beta-gallium oxide, Li–Zr complex (Li_Ga–Zr_Ga), charge +1, spin 1, on the Ga site with 4 O at a mean 1.84 Å and the Ga site with 6 O at a mean 2.00 Å, about C1 symmetry, nucleus: Ga with 6 O at 1.93 to 2.06 Å, 2.01 Å from the atom with the most spin | PBEsol on HSE06 geometries | ⁶⁹Ga nuclear quadrupole coupling eQV_zz/h 10.6 MHz | site spin magnetisation (Voronoi-cell integration) -0.006 electrons
wurtzite gallium nitride, Pt interstitial defect, charge +1, spin 1/2, about C1 symmetry, nucleus: Ga with 4 N at 1.90 to 1.95 Å, 3.63 Å from the atom with the most spin | DD-PBE0 on HSE06 geometries | ⁶⁹Ga nuclear quadrupole coupling eQV_zz/h -8.18 MHz | site spin magnetisation (Voronoi-cell integration) 0.003 electrons